compound & symmetry & functional & remark & result \\
\hline
Cs4(CN)Br3 & R3m & r²SCAN & - & compression modulus 12 GPa \\
Ga3Zn2Cu3S8 & P-4, #81 & r²SCAN & - & atomic volume 18.8 Å^3/atom \\
IrCo7Mg4Y4 & Cmm2, #35 & GGA-PBEsol & the magnetic order is undecided & net magnetic moment μ 0.52 μB per atom \\
Pb2HgLi & P4/mmm, #123 & r²SCAN & - & ρ_calc 10.19 g/cm³; energy above the lowest-energy combination of other phases 54 meV/atom; atomization energy per atom 2.05 eV/atom; DOS(E_F) 0.34 per eV per atom \\
FeNdTe3 & C2/m, #12 & r²SCAN+rVV10 & - & formation energy from the elements -0.85 eV/atom \\
BaHg2As2O8 & R-3, #148 & r²SCAN & - & atomic volume 14.2 Å^3/atom \\
Be3SrO4 & P-62c, #190 & r²SCAN & - & calculated band gap E_g 4.65 eV \\
NiYSb & F-43m, #216 & the relaxation of a second structure type (r²SCAN) & - & E_g(ZrBeSi-type) − E_g(original phase) at the DFT level -0.40 eV; volume change on transformation to the ZrBeSi-type structure -0.3 % \\